formula & symmetry & functional & remark & net magnetic moment μ [μB/atom] \\
\hline
Y4BiTe4 & P-3m1 & r²SCAN+rVV10 & - & 0.00 \\
Ce2O2Se & I4/mmm, tetragonal & r²SCAN & - & 0.40 \\
DyMgNi4 & F-43m, cubic & r²SCAN & 4f moments left out; the magnetic order is undecided & 0.04 \\
Sc6SiN4 & I4/mmm & GGA-PBEsol & - & 0.00 \\